Computed values

compound & symmetry & case & theory & result \\
\hline
Rb4ZnCdPbSn & Cm & - & MACE-MPA-0 (machine-learned potential) & speed of sound (shear waves, polycrystal) 1.154 km s⁻¹; θ$_{D}$ from elastic constants 109.8 K \\
Zr-Ag-Zn compound ZrAgZn$_{2}$ & No. 225 & (110) face, 4.5 Å film & r2SCAN+SOC & surface formation energy 1.26 J/m² \\
Ba-Cu-Bi compound BaCuBi & No. 109 & (100) face, 9.4 Å film & DFT (r2SCAN) & N(E) within ~0.2 eV of E$_{F}$ 0.284 states/eV per atom \\
Ca-Ag-Zn compound CaAg$_{4}$Zn$_{2}$ & No. 139 & (101) face, 12.5 Å film & vdW-DF-cx & N(E) within ~0.2 eV of E$_{F}$ 0.307 states/eV per atom \\
L21 AlCu$_{2}$Ti (110) & - & 6.3 Å film & DFT (r2SCAN) & workfunction 4.59 eV \\
WMoS3Se & Pmc21 & sheet, 3 layers & r2SCAN+D3(BJ)-ATM & energy of cleavage 0.35 J/m² \\
Hf-Pt-Ga-Bi compound Hf$_{2}$Pt$_{2}$GaBi & No. 122 & - & PET-MAD-S 1.6 (machine-learned potential) & VRH shear modulus G 51.87 GPa; polycrystalline Young's modulus (Hill) 137.6 GPa; elastic constant C$_{11}$ 189.4 GPa; elastic constant C$_{12}$ 101.7 GPa; elastic constant C$_{13}$ 102.3 GPa; elastic constant C$_{33}$ 200.1 GPa \\
Al$_{6}$GaPAs$_{6}$ & No. 160 & As$_{\mathrm{Al}}^{0}$ (site 3 of 6), 42-atom cell, from the pure elements & DFT (PBEsol) & formation enthalpy 2.25 eV \\
Cd$_{2}$MgSe$_{2}$Te & No. 156 & - & r2SCAN0 & theoretical largest E$_{g}$ near the Fermi energy 2.169 eV; theoretical energy gap between occupied and unoccupied states 2.169 eV \\
indium aluminum gallium selenide (In$_{2}$AlGaSe$_{6}$) & No. 1 & - & DFT (r2SCAN) & theoretical density 4.829 g/cm3; average nearest-neighbor distance 2.415 Å; lattice parameter a 6.962 Å; unit-cell edge length b 6.979 Å; cell length c 7.007 Å; average bond length from Ga to its 4 closest atoms 2.437 Å \\
Mg-Sc-Ru-Al compound MgSc$_{2}$Ru$_{4}$Al & No. 123 & - & DFT (LDA) & N(E) within ~0.4 eV of E$_{F}$ 0.996 states/eV per atom \\
LaThPt4Si4 & C2/m & - & DFT (r2SCAN) & N(E) within ~0.4 eV of E$_{F}$ 0.518 states/eV per atom \\